Calculated properties

Within DFT-PBEsol, La2Pd2Pt2Ga3Al3 (P-3m1) is found to have a density of 8.954 g/cm³, a mean distance to the nearest neighbour of 2.694 Å, a lattice constant a of 5.448 Å, a lattice constant c of 8.449 Å, a mean distance from Pd to its 6 nearest neighbours of 2.634 Å and a mean distance from Pt to its 6 nearest neighbours of 2.634 Å. Within DFT-PBEsol, NaAg2Cu3Cl6 (P31m) is found to have a volume of 21.7 Å³/atom. The (100) face of Nb2CN (Imm2) (9.0 Å film) was studied in optB86b-vdW (remark: doubtful: it includes the strain energy of another functional's geometry), where its surface energy equals 3.09 J/m2. The (110) surface of TiS2 (I-42d) (7.6 Å film) was studied in HSE03, where its calculated band gap equals 1.73 eV. Experimentally, bulk TiS2 (C6 (CdI2 type), P-3m1) has an optical gap of 0.7 eV (298 K, near-stoichiometric, slightly Ti-rich). The (010) surface of Ge2N2O (Cmc21) (5.8 Å film) was studied in DFT-PBE, where its ionization potential equals 6.35 eV. Within PBE+D3(BJ), a sheet of Sb2SeTe2 (R3m) (3 layers) (remark: doubtful) is found to have an electron affinity of 5.13 eV. Within PBE+D4, a 2D slab of Sb2Te3 is found to have an ionization potential of 4.99 eV. A 2D slab of γ-GaSe (R3m) (2 layers) was studied in r2SCAN+rVV10, where its electron affinity equals 3.82 eV. Experimentally, GaSe (phase not stated) has an electron affinity of 3.35 eV. Within DFT-r2SCAN, the (100) face of ε-AuSn2 (10.4 Å film) is found to have a density of states within about 0.2 eV of the Fermi level of 0.435 states/eV per atom. Within DFT-PBE, a 2D slab of MgMnZn2Cl8 is found to have a mean distance to the nearest neighbour of 2.502 Å, a height between the outermost atoms of 2.762 Å, a lattice constant a of 7.285 Å, a lattice constant b of 12.63 Å, a mean distance from Mn to its 6 nearest neighbours of 2.538 Å and a mean distance from Mg to its 6 nearest neighbours of 2.523 Å. Within DFT (LDA), substitutional indium on the tungsten site (In_W) (site 3 of 4) in ordered WS1.25Se0.75 (Pm) (12.5% In) (remark: doubtful: the moment doesn't fit the electron count, so bands are partly filled on this k-mesh) is found to have a net spin moment of the cell of 0.712 μB and a largest spin moment on one atom of 0.075 μB. Within PET-MAD-S 1.6 (machine-learned potential), substitutional indium on the lithium site (In_Li) in Li2Sn5 (P4/mbm) (1 in 8) is found to have a substitution energy of 1.20 eV.